Calculated properties

InS (space group P6_3/mmc), started as P63/mmc by optB86b-vdW → formation energy -0.61 eV/atom [measured: InS (Pnnm): formation enthalpy = -33.6 kcal/mol (298 K, combustion calorimetry)]